Computed values

| crystal | space group | system | theory | remark | ionisation energy [eV] | measured |
|---|---|---|---|---|---|---|
| β-yttrium disilicate | C2/m, monoclinic | (010)-oriented surface, top layer Y, then 2 O, from the bulk band edges | DFT-HSE06 | - | 6.29 | - |
| Al2GeO5 | Cmcm, orthorhombic | (010)-oriented surface, top layer 2 O, then 2 Al, from the bulk band edges | DFT-HSE06 | - | 9.54 | - |
| Cu3Y3Sb4 | I-43d, cubic | (211)-oriented surface, top layer Cu, then Sb, from the bulk band edges | DFT-r2SCAN | - | 5.11 | - |
| La2BaTe4 | Cmcm, orthorhombic | (130)-oriented surface, top layer BaTe, then 2 Te, from the bulk band edges | DFT-HSE06 | - | 5.01 | - |
| CaPbO3 (calcium metaplumbate) | Pnma, orthorhombic | (100)-oriented surface, top layer 2 O, then CaO, from the bulk band edges | DFT-r2SCAN | - | 6.79 | - |
| keatite (silica) | P4_32_12, tetragonal | (100)-oriented surface, top layer O, then Si and O, from the bulk band edges | DFT-HSE06 | - | 9.64 | SiO2 (amorphous): ionisation energy = 9.4 eV |
| SmSF | P4/nmm | (101) surface, ending in S over F, from the bulk band edges | DFT-HSE06 | 4f levels left out | 6.68 | - |
| MnLa2BaS5 | I4/mcm, tetragonal | (112)-oriented surface, top layer a half layer of Mn2S2, then S, from the bulk band edges | DFT-HSE06 | - | 5.72 | - |
| La5Si3O13 | P63/m | (0001) surface, ending in La over 3 O, from the bulk band edges | DFT-HSE06 | - | 2.21 | - |
| Mo2ZnBaO8 | P-3m1, trigonal | (10-10)-oriented surface, top layer O (out of MoO2), then MoO (out of MoO2) and 2 O, from the bulk band edges | DFT-HSE06 | - | 9.84 | - |
| Cs2NaC6N9 | P63/m | (10-10) surface, ending in N over Cs2C2N2, from the bulk band edges | DFT-r2SCAN | - | 5.76 | - |
| BaZn(CO3)2 | R-3 | (0001) surface, ending in half a plane of Zn over CO3, from the bulk band edges | DFT-r2SCAN | - | 6.73 | - |